Task: estimate the evGW0@r2SCAN result for AgCuMgSnTe4 (I-4, no. 82).
Answer: calculated band-gap energy 0.66 eV

Task: estimate the r2SCAN-L result for ZnSnPAs (R3m, no. 160).
Answer: calculated band-gap energy 0.19 eV

Task: estimate the r²SCAN result for La2YO3 (P-3m1) (-2.4% biaxial strain in the (0001) plane).
Answer: calculated band-gap energy 0.00 eV

Q: What does RS-DDH give for MgHgSe2 (P-4m2, no. 115) (+2.4% (001) biaxial strain)?
A: The calculated band-gap energy is 1.35 eV.

Q: What does GGA-PBEsol give for half-Heusler CoNbSb (F-43m) (on the lattice of CoZnSb)?
A: The calculated band-gap energy is 0.00 eV.

Q: What does vdW-DF3-opt2 give for La4O (Pm-3m, no. 221)?
A: The calculated band-gap energy is 0.00 eV.

Task: estimate the r2SCAN0 result for InAl3P3As (Pmm2, no. 25).
Answer: calculated band-gap energy 2.91 eV

Task: estimate the HSEsol result for LuCr2Si2 (I4/mmm, no. 139).
Answer: calculated band-gap energy 0.00 eV